Formula	Space group	Case	Method	Remark	Directionally averaged hole effective mass (harmonic mean) [m_e]
Al₂Ga₃N₃As₂	#5	+1.5% biaxial strain in the (001) plane	GGA-PBEsol	doubtful	0.283